film of Pm-3m Ti3AlN(111) on R-3c GaF3(0001), coincidence cell 2; r²SCAN+rVV10 with HSE06 band edges (remark: this method failed a lab check: a barrier's change between two metals on one substrate); electron barrier: 1.10 eV; hole barrier: 6.67 eV
interface between GdSi and BeTe(110); r²SCAN with HSE06 band edges (remark: this method failed a lab check: a barrier's change between two contacts on one III–V crystal; this method failed a lab check: a barrier's change between two nitrides or other such compounds on Si or Ge; 4f levels left out); electron barrier: 1.36 eV; hole barrier: 1.05 eV